At the DFT-r2SCAN level, a Liᵢ-Au_Si pair in diamond cubic silicon (ground-state configuration in each charge state) shows a lowest principal elastic dipole moment at charge -1 and E_F = E_v (positive sign: defect expands the lattice) of -0.3 eV, an intermediate principal value of the elastic dipole tensor (positive = expansive) for charge state -1, Fermi level at the VBM of 7.3 eV and a largest principal elastic dipole component, q = -1, Fermi level referenced to and set at the VBM (positive sign for lattice dilation) of 8.6 eV.

According to r2SCAN+rVV10, the short-circuited W(110)/Pca2_1-ZrO₂(001)/W(110) heterostructure (abrupt single-domain model, 10 cation planes across the film, bcc W lattice-matched to the film by strain, cubic fluorite as the polarization reference) (remark: not checked against measurements) has a normal component of the electric field within the film (negative if directed against the polarisation) of 1.3 MV/cm.

At the DD-PBE0 on HSE06 geometries level, Li on Ga's site next to Mn on Ga's site in wurtzite GaN in P63mc (charge -2, spin 2, about Cs symmetry, nucleus: Mn with 4 N at 1.85 to 2.04 Å, part of the defect and with the most spin) shows a Voronoi atomic spin population ρ of 3.807 electrons.

At the DFT-HSE06 level, Tiᵢ in cubic indium phosphide in F4̄3m, no. 216 (in the lowest-energy configuration along its migration path) (remark: the same calculation in r2SCAN missed its lab check) shows a diagonal component of the isotropic elastic dipole tensor, P_11 = P_22 = P_33 (charge state +4, E_F at VBM, positive for lattice expansion) of 13.4 eV.

According to ωB97M-V//r2SCAN+rVV10, the etch step *Zn + *SH + HCl(g) → *Zn-Cl + H2S(g) (HCl turning SH into H2S; once the site has reacted with 1 HCl) on bare zinc-blende ZnS(110) (1.22 nm² cell) (remark: not checked against measurements; a barrierless path may exist; a better way to the gas may need less; a higher saddle may lie on the way) has an effective activation energy E_a,eff (largest uphill climb from any state to a later one, desorption included) of 0.87 eV.

According to PBEsol on HSE06 geometries, a W_Hf-N_O pair in HfZrO₄ (HZO) in Pc, no. 7 (polar orthorhombic phase, Hf and Zr in alternate (001) planes, charge 0, spin 1/2, on the O site with 2 Hf and 1 Zr at a mean 2.11 Å, about C1 symmetry, nucleus: Zr with 7 O at 2.04 to 2.28 Å, 3.4 Å from the atom with the most spin) (remark: hardly checked against measurements for such a metal; the isotropic part is numerically unsure by about 3 MHz; the isotropic part lacks core polarization) has an isotropic hyperfine parameter a for zirconium-91 of -19.3 MHz.

At the HSE06 on r2SCAN+rVV10 geometries level, the tetragonal (P42/nmc) phase of HfO₂ doped with Sc on 6.25% of cation sites, with 1.56% of the O sites vacant for charge compensation (in-plane lattice fixed to the polar phase's (111) plane at -1% biaxial strain, most stable orientation of this phase, one Hf₃₀Sc₂O₆₃ special quasirandom structure) (remark: the same calculation in r2SCAN+rVV10 missed its lab check; the tetragonal cell is distorted, and is tetragonal only on average) shows a film energy relative to the polar orthorhombic phase (Pca2_1) film of 33.4 meV per formula unit.

According to a collision-limit estimate on ωB97M(2)//PBE0-D3(BJ), the gas-phase reaction GaF3(py) → GaF3 + pyridine (py: pyridine) (remark: not checked against measurements) has a log10 k_∞ (s⁻¹), upper bound, 200 °C of -0.5 and a log10 k_∞ (s⁻¹), upper bound, 300 °C of 2.7.

According to DFT-r2SCAN, an O atom (bonded to 3 In and 1 Ga; 3.87 Å from the defect) at interstitial H (charge +1; as a hydroxyl; nearest metals Ga at 2.5 Å, In at 2.6 Å, In at 2.6 Å, In at 2.8 Å and Zn at 3.2 Å) in amorphous In-Ga-Zn oxide (In:Ga:Zn = 2:3:1) (remark: not checked against measurements; a learned potential made the glass; includes a lasting rearrangement of the glass; without the cell's charged background, about 0.2 eV higher per unit of positive charge; with the core hole its sign may differ) has an initial-state O 1s binding energy relative to the average for oxygen in the defect-free film of 0.01 eV and an O 1s binding energy shift without final-state effects, relative to the same atom in the absence of the defect of 0.15 eV.

At the r2SCAN+rVV10 level, 2-atom Ir cluster on clean Ge(100), p(2×2) asymmetric-dimer reconstruction (putative global minimum, including any reaction with the surface) (remark: this method missed its lab check; may include a change of the surface itself; an atom lies within the surface; it reacts with the surface, and a lower structure may well be missing) shows a per-atom dissociation energy of the supported cluster into isolated adatoms of 0.01 eV.

At the optB88-vdW//rev-vdW-DF2 level, Sc(CH3NCH2) adsorbed on Sc/Si-terminated ScSi(010) (axes c < a < b) (remark: the same calculation in rev-vdW-DF2 missed its lab check) shows an E_f (vs. Sc(s), CH₄(g), NH₃(g), H₂(g)) of 1.02 eV.

According to DFT-r2SCAN, a S_C-B_C pair in 4H-silicon carbide (4H polytype, charge state -1, first C site: 4 Si neighbours at 1.88–1.90 Å, second C site: 4 Si neighbours at 1.89 Å) has an atoms-in-molecules (AIM) charge of one silicon atom 3.6 Å from the defect's center of 2.00 e, an atoms-in-molecules (AIM) charge of one carbon atom 3.9 Å from the defect's center of -2.74 e, a mean Bader charge on 3 C atoms at 4.1 Å from the defect centre of -2.76 e, an atoms-in-molecules (AIM) charge of one carbon atom 4.5 Å from the defect's center of -2.81 e, an atoms-in-molecules (AIM) charge of one carbon atom 4.7 Å from the defect's center of -2.73 e and an atoms-in-molecules (AIM) charge of one carbon atom 5.6 Å from the defect's center of -2.73 e.